orthorhombic calcium metaplumbate by HSE → computed smallest direct band-gap energy E_g,dir 1.77 eV
SrZn₂O₃ [No. 71] by HSE → computed smallest direct band-gap energy E_g,dir 3.62 eV, calculated density 5.96 g/cc, decomposition energy (negative if stable) 45 meV per atom
tetragonal lithium indium oxide by r²SCAN → computed smallest direct band-gap energy E_g,dir 3.21 eV
Li₅YS₄ [No. 10] by r2SCANh → computed smallest direct band-gap energy E_g,dir 3.52 eV, computed SOC-corrected band gap 3.50 eV, calculated density 2.40 g/cc, decomposition energy (negative if stable) 17 meV per atom
thallium arsenic selenide [No. 160] by HSE → computed smallest direct band-gap energy E_g,dir 1.27 eV, computed SOC-corrected band gap 1.17 eV; vs expt.: band gap = 1.3 eV
SrBi₂O₆ [No. 162] by HSE → computed smallest direct band-gap energy E_g,dir 2.90 eV
SiTeS [No. 24] by r2SCAN+rVV10 → computed smallest direct band-gap energy E_g,dir 1.35 eV
N₂S₄O₂ [No. 2] by HSE → computed smallest direct band-gap energy E_g,dir 3.28 eV
LiCdInSe3 [P21] by HSE → computed smallest direct band-gap energy E_g,dir 2.28 eV
CsNa₅Te₃ [No. 63] by HSE → computed smallest direct band-gap energy E_g,dir 2.74 eV
TbSb3Se6 [P21/m] by HSE (remark: 4f levels left out) → computed smallest direct band-gap energy E_g,dir 1.07 eV
AgHg₂AlSe₄ [No. 121] by HSE06+D3 → computed smallest direct band-gap energy E_g,dir 1.06 eV, computed SOC-corrected band gap 0.98 eV, calculated density 6.84 g/cc, decomposition energy (negative if stable) 6 meV per atom